Computed values

Sn₂SiSe₂S₂ (space group Cm, no. 8)
functional: r2SCAN meta-GGA
atomic volume: 29 Å3/atom

SnTiSSe₃ (space group P3m1, no. 156), neutral vacant tin site (Va_Sn) (next to 3 S and 3 Se), 36-atom supercell
functional: r2SCAN+D3(BJ)
mean radial displacement of the defect's first coordination shell (positive outward): -0.212 Å
largest displacement of a host atom: 2.634 Å